At the GGA-PBE level, ordered W0.5Mo0.5 (Cmmm) (-2% biaxial strain in the (001) plane) shows a volume per atom of 15.6 Å^3/atom.

At the GGA-PBE level, ordered Ca0.5Sr0.5HfO3 (Pmm2) shows a volume per atom of 14.3 Å^3/atom.

At the GGA-PBEsol level, CaCu5 (P6/mmm) shows a volume per atom of 14.6 Å^3/atom.

According to PET-OMat-S (machine-learned potential), Al2CuRh (Fm-3m) has a volume per atom of 13.5 Å^3/atom.